First-principles data

- surface reaction HCHO_ads → CH$_{2}$_ads + O_ads on Ru(0001) with 5.9 × 10¹⁴ cm⁻² of preadsorbed Cl, slab cell with a surface area of 1.02 nm²: r²SCAN+rVV10//rev-vdW-DF2 (remark: the same calculation in rev-vdW-DF2 missed its lab check on clean surfaces' barriers; any barrier to entering the layer is left out) E$_{TS}$ relative to the gas-phase reactant -0.07 eV